First-principles data

rev-vdW-DF2//r2SCAN+rVV10 gives the reaction O-H* + Ru(dmbd)(CO)3 → O-Ru(CO)3(dmbd·H)* (Ru(dmbd)(CO)3 = tricarbonyl(2,3-dimethylbutadiene)ruthenium) at a full inhibitor layer of (dimethylamino)trimethylsilane (bound by SiMe3(NMe2) + H* → SiC3H9* + C2H7N; 2.8 per nm²) on non-crystalline SiO2 with 4.1 surface OH groups per square nanometer (slab cell with a surface area of 1.45 nm²) (remark: not checked against measurements; a higher saddle may lie on the way; one patch of a glass that a learned potential made; the slab has a lower form) an energy of the transition state with respect to the separated reactants of 3.26 eV and an activation barrier relative to the adsorbed state of 3.77 eV.